Calculations on the (001) surface of rutile (P42/mnm) GeO2 (bare, lowest termination found) with r2SCAN+rVV10 (remark: not checked against measurements) yield a γ_surf of 2.57 J/m^2.
With LAK on r2SCAN geometries, we obtain for a Zn atom (bonded to 5 O; to 4 O without the defect; 3.44 Å from the defect) at interstitial H (charge -1; as H on metal; nearest metals Ga at 1.6 Å, In at 1.9 Å, Zn at 2.7 Å, Zn at 3.0 Å and Ga at 3.2 Å) in a-InGaZnO (In:Ga:Zn = 2:1:3) (remark: such values missed their lab check; a learned potential made the glass; usually not the lowest form at this charge) a zinc-67 quadrupolar coupling C_Q of 13.8 MHz.
With harmonic transition-state theory on r2SCAN+rVV10//rev-vdW-DF2, we obtain for the reaction Ir(cod)(Cp)* → Ir(cyclo[CCHCHCHCH])(cod)* + H* on Ir(211) precovered with 7.7 CO per nm² (1.82 nm² cell, cod: 1,5-cyclooctadiene) (remark: the same calculation in rev-vdW-DF2 missed its lab check on clean surfaces' barriers; the saddle has no imaginary mode on a rigid slab; the barrier may be too low, as DFT didn't follow the whole path; any barrier to entering the layer is left out; may be too fast, as any rise to the separated fragments isn't counted) a log10 γ (reaction probability per gas-phase collision with the surface, no blocking by the layer, 300 °C) of 0.0.
Calculations on the etch reaction LaCl3(s) + PEt3(g) → LaCl3(PEt3)(g) of bulk solid LaCl₃ [P63/m] with RPBE//r2SCAN+rVV10 (remark: only r2SCAN+rVV10 has a lab check's verdict) yield an overall reaction energy per atom removed of 0.65 eV.